First-principles data

tetragonal Li₄F₃ (P4/nmm, #129) | r2SCAN meta-GGA | shear modulus G 25 GPa | Young's modulus (Y) 62 GPa
Ca2Mg(CO3)3 (P31c) | r2SCAN+rVV10 | shear modulus G 29 GPa | Young's modulus (Y) 80 GPa